First-principles data

- low-density a-InGaZnO₄ (ρ = 5.24 g/cm³), O atom (bonded to 1 In and 2 Ga; 3.04 Å from the defect) at interstitial H (charge -1; as H on metal; nearest metals In at 1.8 Å, In at 1.9 Å, Zn at 2.6 Å, Ga at 2.8 Å and In at 3.4 Å): HSE06 on r2SCAN geometries (remark: such values missed their lab check; a learned potential made the glass; usually not the lowest form at this charge; includes a lasting rearrangement of the glass) C_Q (e²qQ/h) of ¹⁷O 4.96 MHz